Simulation summary

Q: What does r2SCAN+rVV10 give for an N atom (bonded to 2 H and N, and to Ir of the surface; one of 2 alike) of intact adsorbed N2H4 on bare (111)-oriented iridium surface (areal coverage of 0.98 per square nanometer)?
A: The N–H bond length is 1.02 Å, the bond distance R(N–N) is 1.48 Å, the interatomic distance of the N-Ir bond (adsorbate to substrate) is 2.14 Å and the height above the topmost non-hydrogen atom of the adsorbate-free surface is 2.1 Å.

Task: estimate the r2SCAN on r2SCAN+rVV10 geometries result for a surface Al atom (bonded to 7 Al, and to Si of the adsorbate; 0.3 Å above the adsorbate-free surface's top heavy atom) beside the adsorbed product of the step SiMe3(NMe2) → SiMe3* + NMe2* on bare (111)-oriented aluminum surface (areal coverage of 0.91 per square nanometer) (remark: the product may have lower forms).
Answer: Q_Bader of Al (ground state) 0.57 e and Bader charge of Al with the core hole (hole charge included) -1.06 e

Task: estimate the optB88-vdW//rev-vdW-DF2 result for the elementary step CH3CH* + * → CH2CH* + H* on Al3Ti(110) with Al termination (remark: not checked against measurements).
Answer: surface reaction energy ΔE, each adsorbate in its own cell 0.47 eV

Q: What does r2SCAN ΔSCF on r2SCAN+rVV10 geometries give for a surface Mo atom (bonded to O and 10 Mo, and to F of the adsorbate; 1.2 Å below the adsorbate-free surface's top heavy atom; one of 2 alike) beside reacted HF (split into F (on Mo) and H (on Mo)) on O-covered Mo(110) (0.50 ML, threefold sites, 2×1) (areal coverage of 0.89 per square nanometer) (remark: its lab check passed, but had no case like this; other products may be lower)?
A: The binding energy of the Mo 3d5/2 photoemission line (zero at the Fermi level, calibrated using one measured line) is 228.16 eV, the E_B(Mo 3d5/2) − E_B(substrate Mo 3d5/2) is 0.26 eV, the ΔBE_initial(Mo 3d5/2) vs. substrate peak is 0.35 eV and the Mo 3d5/2 final-state shift vs. the substrate line is -0.09 eV.

Task: estimate the HSE06-D3(BJ) on r2SCAN+rVV10 geometries result for AA-stacked bilayer WSe2 (parallel, AbA AbA) (strain: -1% biaxial, stacking order: bottom → top, anions: uppercase) (remark: not checked against measurements; sensitive to the layer spacing, which this method didn't relax).
Answer: energy relative to AbA BcB stacking 134.73 meV per unit cell

Q: What does HSE06 give for interstitial N in β-Si3N4 (P63/m) (charge 0, spin 1/2, about Cs symmetry, nucleus: N with 1 N at 1.31 Å and 2 Si at 1.70 to 1.75 Å, part of the defect, 1.31 Å from the atom with the most spin) (remark: the sign means little, as η is near 1)?
A: The ¹⁴N quadrupole coupling constant e²qQ/h is 2.84 MHz and the asymmetry parameter η is 0.91.

Task: estimate the r2SCAN+rVV10 result for the •Si≡Si3 defect near the HfSiO4/Si(001) interface (0.6 Å into the Si from interface 1, the upper (001) face of Si against HfSiO4, total charge 0, reaction: Si• + H2 → Si-H + H) (remark: one path at one site in one model; the released atom ends up bonded, not free; the same calculation in HSE06 missed its lab check).
Answer: E_IS relative to neutral DB + H2(g) -0.03 eV, apparent reaction barrier measured from the isolated neutral dangling bond and gaseous H2 1.00 eV and reaction energy ΔE_r with non-interacting reactants and non-interacting products 1.21 eV

Q: What does PBEsol ΔSCF on r2SCAN+rVV10 geometries give for a surface Ti atom (bonded to 8 Si, and to Cl and Hf of the adsorbate; level with the adsorbate-free surface's top heavy atom; one of 2 alike) beside intact adsorbed HfCl4 on bare C54-TiSi2(001) (coverage 0.64 per nm²) (remark: its lab check passed, but had no case like this; the thin slab distorts; the surface is metastable, as it has a lower form; partly dissociated, with a bond stretched by over 18%)?
A: The E_B(Ti 2p3/2) − E_B(substrate Ti 2p3/2) is 0.56 eV.

Task: estimate the r2SCAN result for Bi replacing Ge in zinc-blende GeSi.
Answer: bismuth Bader net charge at a total defect charge of +1 -0.20 e

Q: What does ωB97M-V//r2SCAN+rVV10 give for the reaction Zn* + 2 F* + 2 Hacac(g) → Zn(acac)2(g) + 2 HF(g) at the added Zn atom (originally bonded to 5 F) on (110) ZnF2 with one additional ZnF2 unit (1.65 nm^2 surface supercell) (remark: r2SCAN+rVV10 missed its lab check on which materials etch)?
A: The overall reaction energy, normalized per atom removed is 1.24 eV.

Task: estimate the r2SCAN-D4//ωB97X-D3(BJ) result for the gas-phase dissociative ionization e⁻ + ZrCl4(OMe2) → ZrCl3(OMe2)⁺ + Cl + 2 e⁻ (remark: not checked against measurements).
Answer: 0 K thermochemical threshold energy 10.67 eV

Task: estimate the r2SCAN result for an O atom (bonded to 1 In and 2 Ga; 2.78 Å from the defect) at an O vacancy holding two H (charge 0; as two H on metals; the missing O was bonded to 3 In and 1 Ga; nearest metals Ga at 1.9 Å, In at 2.3 Å, In at 2.4 Å, In at 2.8 Å and In at 3.6 Å) in amorphous InGaZnO4 of low density (5.53 g/cm³) (remark: such values missed their lab check; a learned potential made the glass; includes a lasting rearrangement of the glass).
Answer: oxygen-17 quadrupolar coupling C_Q 5.47 MHz and electric field gradient asymmetry parameter 0.21

Q: What does PBE0-D3(BJ) give for the gas-phase reaction Mo(OH)6 → Mo(OH)5 + OH?
A: The Mo-O bond distance to the departing ligand in the reactant complex is 1.947 Å, the summed Wiberg-Mayer bond order to the departing ligand is 0.80, the inverse compliance constant of the breaking bond is 268 N/m, the Bader charge of the leaving ligand in the reactant is -0.55 e and the electronic dissociation energy to frozen fragments is 347 kJ/mol.

Task: estimate the ωB97M(2) with measured sublimation enthalpies and rev-vdW-DF2's formation energy of the solid result for the reaction TaBr5(g) + 7/3 [AlI3]2(g) + 7 H2(g) → Al3Ta(s) + 5/3 AlBr3(g) + 14 HI(g) (remark: the same calculation in ωB97M-V missed its lab check).
Answer: reaction enthalpy ΔH at T = 298 K 13.16 eV

Task: estimate the rev-vdW-DF2 result for a 5-layer stack of MoS2 in AbA CaC AcA BaB AbA stacking (site order: bottom to top, uppercase = anion) (remark: not checked against measurements).
Answer: separation of the closest atomic planes of layers 1 and 2 (numbered bottom to top) 3.018 Å, separation of the closest atomic planes of layers 2 and 3 (numbered bottom to top) 3.040 Å, separation of the closest atomic planes of layers 3 and 4 (numbered bottom to top) 3.017 Å and separation of the closest atomic planes of layers 4 and 5 (numbered bottom to top) 3.042 Å

Q: What does HSE06 give for B replacing Hf in monoclinic hafnium dioxide (global-minimum configuration found for each charge state) (remark: the supercell may bias an open shell's anisotropy; not checked against measurements)?
A: The change in defect formation energy at -1.5% volumetric strain under hydrostatic deformation, charge state 0 is 42 meV, the change in defect formation energy at +1.5% volumetric strain under hydrostatic deformation, charge state 0 is -45 meV, the change in defect formation energy at -2% biaxial strain in the (001) plane for charge state 0 is -81 meV, the change in defect formation energy at +2% biaxial strain in the (001) plane for charge state 0 is -58 meV, the ΔE^f (q = 0, σ ∥ [100], ε = -1%) is 19 meV and the ΔE^f (q = 0, σ ∥ [100], ε = +1%) is -26 meV.

Task: estimate the HISS result for a-In-Ga-Zn-O (In:Ga:Zn = 1:4:1) containing an H_i defect (number of atoms: 174, sample index: 4) (remark: a learned potential made the glass; not checked against measurements).
Answer: (+1/-1) transition level below the conduction band minimum (most stable site for each charge state, hydride only for charge -1) -0.49 eV and defect level +1/-1 below E_C (positive = below the CBM), with each charge state at its minimum-energy site -0.04 eV

Task: estimate the harmonic free energies on optB88-vdW//rev-vdW-DF2 result for a layer of atomically adsorbed I on the (010) facet of ScSi terminated by scandium and silicon (indexed with c < a < b) (cell cross-section 1.16 nm^2) (remark: not checked against measurements; rough, and ignores reactions).
Answer: equilibrium adsorbate coverage at 200 °C, p(I2) = 10 Pa 6.9 per nm², equilibrium adsorbate coverage at 300 °C, p(I2) = 10 Pa 6.9 per nm² and equilibrium adsorbate coverage at 400 °C, p(I2) = 10 Pa 6.9 per nm²

Q: What does PBE0-D3(BJ)//ωB97X-D3(BJ) give for the gas-phase protolysis Ir(acac)(cod) + HI → Ir(cod)I + Hacac (Hacac: acetylacetone (enol), acac: acetylacetonate, cod: 1,5-cyclooctadiene) (remark: the same calculation in ωB97M-V missed its lab check on transition metals' reaction enthalpies)?
A: The molar reaction enthalpy Δ_rH at T = 298 K is 28.5 kJ/mol.

Q: What does PBEsol give for the band of the Hf-Cl stretch of Cl bonded to Hf (the lower in wavenumber of 2 such; one mode per cell) at the reacting site after the step O-HfCl3* + N2H4 → O-HfCl2(NHNH2)* + HCl (earlier: HfCl4 binds at O-H and loses Cl as HCl) on α-cristobalite SiO2(101) with a single-silanol density of 4.9 nm⁻² (supercell cross-section 1.6 nm²) (remark: not checked against measurements; the product may have lower forms; less sure, as it couples to atoms that were held; rough, from few k-points)?
A: The infrared intensity per cell, sum of the two in-plane polarizations is 170 km/mol.

Task: estimate the r2SCAN result for an N vacancy near the interface of Si3N4 on the polar faces of GaN (3.7 Å deep in a-Si3N4 on Ga-face GaN (0001), interface 1, 3 Si neighbours, Fermi level at the GaN valence-band maximum, chemical potential from the N2 molecule) (remark: one site in one model; includes a wider rearrangement of the stack; not checked against measurements).
Answer: E_form(q = +1) -0.89 eV

Task: estimate the r2SCAN+rVV10 result for the removal of one surface atom as InF3(g) on fluorinated cubic bixbyite In2O3(111) (initial bridging F density 3.4 nm⁻²) at an adsorbed HF coverage of 4.5 nm⁻² (1.78 nm^2 surface supercell) (remark: not checked against measurements; a rebuilt layer, which a real surface needn't reach; an upper bound).
Answer: removal energy at the easiest site found, with any ligands taken from the surface 4.93 eV

Task: estimate the HSE06 on r2SCAN geometries result for a Ga atom (bonded to 5 O; 3.58 Å from the defect) at an O vacancy holding two H (charge +2; as one H on metal and a hydroxyl; the missing O was bonded to 1 Ga and 3 Zn; nearest metals Zn at 1.8 Å, Zn at 1.9 Å, Zn at 2.1 Å, Ga at 2.4 Å and In at 3.4 Å) in amorphous In-Ga-Zn-O (In:Ga:Zn = 1:2:1) (remark: such values missed their lab check; a learned potential made the glass).
Answer: ⁷¹Ga quadrupole coupling constant (C_Q) 11.9 MHz

Task: estimate the r2SCAN result for the Σ13 (52-70)[0001] symmetric tilt grain boundary in hcp Ru (remark: not checked against measurements).
Answer: Griffith work of fracture to the crystal's plain, relaxed surfaces 4.97 J m-2 and bulk work of separation W_sep for the same planes as the GB 6.96 J m-2